DFT results

Calculations on C on O's site in parawollastonite (CaSiO3) (space group P21/c) (site 4e at 0.27 0.12 0.39, in the growth that favours it most) with r²SCAN with HSE06 band edges yield a formation energy with Fermi level in mid gap of 3.84 eV.
With r²SCAN with HSE06 band edges, we obtain for a Si substitutional on As in tetragonal LaAsO<sub>4</sub> (space group I4<sub>1</sub>/a) an emission width at 300 K (electron capture at charge 0) of 0.73 eV.
Calculations on an Y–vacancy defect pair (Y<sub>Ti</sub>–V<sub>O</sub>) in anatase (TiO<sub>2</sub>) with hybrid DFT (HSE06) (remark: Y_Ti–v_O(+1) is lower with its parts further apart) yield a binding energy (positive if they attract) (Fermi level at mid-gap) of 0.12 eV, a binding energy (positive if they attract) (Fermi level at the conduction band's bottom) of 0.12 eV and a binding energy (positive if they attract) (between neutral defects) of 2.82 eV.
With hybrid DFT (HSE06), we obtain for a Mg–Y defect pair (Mg<sub>Hf</sub>–Y<sub>Hf</sub>) in monoclinic HfO<sub>2</sub> (remark: the host may rearrange around Mg_Hf–Y_Hf(+2); the host may rearrange around Mg_Hf–Y_Hf(+1)) a transition level above valence band (+2/+1) of 0.16 eV and a transition level below conduction band (+2/+1) of 5.53 eV.
Calculations on the (010) surface of MnFe3Al2 (space group Cmmm) (ending in FeAl over MnFe) with DFT (r2SCAN) yield a moment within spheres of topmost atoms (Fe) of 2.75 μB and a moment within spheres of topmost atoms (Mn) of 3.11 μB.
With r²SCAN+rVV10, we obtain for the (010) surface of ScSe5 (space group Cmcm) (ending in 2 Se over ScSe) a cleavage energy of 18.5 meV/Å² and a tensile surface stress averaged over directions of 0.0 N/m.
With DD-RSH-CAM, we obtain for a vacancy on the Te sublattice in rhombohedral Y<sub>2</sub>Te<sub>3</sub> (space group R-3m) (6c (0, 0, 0.22)) (remark: further charges may be stable) a transition level above valence band (+2/+1) of 0.93 eV, a transition level below conduction band (+2/+1) of 0.74 eV, a transition level above valence band (+1/0) of 1.48 eV and a transition level below conduction band (+1/0) of 0.19 eV.
With r²SCAN with HSE06 band edges, we obtain for a Cl substitutional on O in monoclinic HoTaO<sub>4</sub> (space group C2/c) (at (0.16, 0.29, 0.66), Wyckoff 8f) (remark: further charges may be stable) an emission width at 300 K (hole capture at charge 0) of 0.67 eV.
With hybrid DFT (HSE06), we obtain for a Si–Zn defect pair (Si<sub>Ga</sub>–Zn<sub>Ga</sub>) in GaN a binding energy (positive if they attract) (Fermi level at the valence band's top) of 0.22 eV, a binding energy (positive if they attract) (Fermi level at mid-gap) of 0.56 eV, a binding energy (positive if they attract) (Fermi level at the conduction band's bottom) of 0.56 eV and a binding energy (positive if they attract) (between neutral defects) of 3.42 eV.
Calculations on the (110) face of tetragonal ordered Sr<sub>0.8</sub>Ca<sub>0.2</sub>O (space group I4/m) (terminated by SrO over SrO and CaO, from the bulk band edges) with hybrid DFT (HSE06) yield an electron affinity of -0.53 eV.
Calculations on a Cu-on-vanadium antisite defect in sulvanite-type Cu<sub>3</sub>VTe<sub>4</sub> (optimal growth conditions for forming the defect) with r²SCAN+rVV10 with HSE06 band edges (remark: further charges may be stable) yield a formation energy with Fermi level at valence band top (charge -1) of 1.45 eV, a formation energy with Fermi level at valence band top (charge -2) of 2.31 eV, a formation energy with Fermi level at valence band top (charge -3) of 3.46 eV and a formation energy with Fermi level at valence band top (charge -4) of 4.79 eV.
Calculations on a S–Sn defect pair (S<sub>O</sub>–Sn<sub>Ga</sub>) in β-Ga<sub>2</sub>O<sub>3</sub> (space group C2/m) with DFT (r2SCAN) (remark: S_O–Sn_Ga(+5) may not be converged; S_O(+4) may not be converged; the host may rearrange around S_O(+4)) yield a binding energy (positive if they attract) (S_O(+4) + Sn_Ga(+1) → S_O–Sn_Ga(+5)) of -1.77 eV.